{"compound": "surface-fluorinated α-Al₂O₃(0001), 15.3 F nm⁻²", "system": "reaction Al(dmae)2* + F* → Al vacancy + AlF(dmae)2(g) (dmae = 2-dimethylaminoethoxide) at a top Al atom (originally bonded to 3 O and 3 F), cell area 1.37 nm²", "method": "RPBE//r2SCAN+rVV10", "remark": "not checked against measurements; a state may be metastable", "desorption energy of the volatile etch product [eV]": -0.04}
{"compound": "amorphous HfF4", "system": "reaction Hf(CO)2* + 4 F* → Hf vacancy + HfF4(CO)2(g) at a top Hf atom (originally bonded to 6 F), 1.39 nm² cell", "method": "RPBE//r2SCAN+rVV10", "remark": "not checked against measurements; a state may be metastable; one site of one small amorphous model", "desorption energy of the volatile etch product [eV]": -0.06}
{"compound": "fluorinated β-Ga2O3(010), with 11.6 F per nm²", "system": "reaction Ga(SCH3)* + 2 F* → Ga vacancy + GaF2(SCH3)(g) at a top Ga atom (originally bonded to 3 F and 2 O), 1.37 nm² cell", "method": "HSE06-D3(BJ)//r2SCAN+rVV10", "remark": "not checked against measurements; the surface is metastable, as it has a lower form", "desorption energy of the volatile etch product [eV]": 5.09}
{"compound": "α-AlF3(01-12) with one added AlF3 unit", "system": "reaction AlCl2* + F* → AlFCl2(g) at the added Al atom (originally bonded to 5 F), 1.92 nm² cell", "method": "ωB97M-V//r2SCAN+rVV10", "remark": "not checked against measurements; a state may be metastable", "desorption energy of the volatile etch product [eV]": 3.05}